Simulation summary

α-Si3N4 (space group P31c), neutral vacant N site (site 4 of 4), 28-atom host supercell, N-rich regime by LDA (remark: doubtful: it includes the strain energy of another functional's geometry) → defect formation enthalpy ΔHf 6.60 eV
ordered AlSb0.8As0.2 (space group I-4) by HSE06@PBE → calculated band gap 1.84 eV
MgScGaO4 (space group R3m) by MACE-MPA-0 (machine-learned potential) → volume 11.6 Å^3/atom
Si4C3Ge (space group Pm), B substituting for Si (next to 4 C), 1 in 16 by PBE (remark: doubtful: it includes the strain energy of another functional's geometry) → substitution energy E_sub 1.11 eV